Calculations on the (011) facet of Ag2W2O7 [P-1] (Ag termination above O, from the bulk band edges) with r2SCAN yield an E_vac − E_CBM of 4.0 eV. Calculations on the (10-11) surface of K2SrNb6Cl18 [R-3] (ending in half a plane of Sr over Cl, from the bulk band edges) with HSE06 yield an E_vac − E_CBM of 3.7 eV. Calculations on the (101) surface of zircon-type ScVO4 [I41/amd] (ending in Sc over 2 O, from the bulk band edges) with r2SCAN yield an E_vac − E_CBM of 3.9 eV. Calculations on the (10-11) surface of Ca4NiO6 [R-3c] (ending in Ca over O, from the bulk band edges) with r2SCAN+U yield an E_vac − E_CBM of 3.2 eV. Calculations on the (110) facet of BaP10 [Cmc2_1] (P termination above P and P, from the bulk band edges) with HSE06 yield an E_vac − E_CBM of 3.5 eV. Calculations on the (01-15) facet of rhombohedral CuScO2 (half a plane of Cu termination above ScO2, from the bulk band edges) with r2SCAN yield an E_vac − E_CBM of 2.1 eV. Calculations on the (010) facet of y-Y2Si2O7 (half a plane of Y termination above 2 O, from the bulk band edges) with r2SCAN yield an E_vac − E_CBM of -0.5 eV. With r2SCAN, we obtain for the (0001) facet of NZP-type SrZr4(PO4)6 (Zr termination above 3 O, from the bulk band edges) an E_vac − E_CBM of 3.4 eV. With HSE06, we obtain for the (101) surface of alpha-KHF2 [I4/mcm] (ending in half a plane of K over F, from the bulk band edges) an E_vac − E_CBM of -0.6 eV. With r2SCAN+rVV10, we obtain for the (001) facet of BaLaAgSe3 [Cmcm] (half a plane of BaAgSe termination above Se, from the bulk band edges) an E_vac − E_CBM of 3.1 eV. Calculations on the (110) surface of MoSi2O6 [C2/c] (ending in O over MoO, from the bulk band edges) with r2SCAN+U yield an E_vac − E_CBM of 4.2 eV. With r2SCAN+rVV10, we obtain for the (010) surface of monoclinic As2Se3 [P21/c] (ending in Se over Se and As, from the bulk band edges) an E_vac − E_CBM of 4.0 eV. Calculations on the (001) facet of La2Si3O9 [C2/m] (half a plane of O termination above 2 O and Si, from the bulk band edges) with r2SCAN yield an E_vac − E_CBM of 1.9 eV. Calculations on the (101) facet of Si2BAs [I-42d] (half a plane of Si termination above As, from the bulk band edges) with HSE06 yield an E_vac − E_CBM of 4.5 eV. With r2SCAN, we obtain for the (010) surface of CdZn3O4 [Pmn21] (ending in CdZnO over O, from the bulk band edges) an E_vac − E_CBM of 5.0 eV. Calculations on the (100) surface of Cs3CdCl5 [I4/mcm] (ending in Cs (out of CsCl2) over 2 Cl (out of CsCl2) and CsCdCl, from the bulk band edges) with r2SCAN+rVV10 yield an E_vac − E_CBM of 0.5 eV.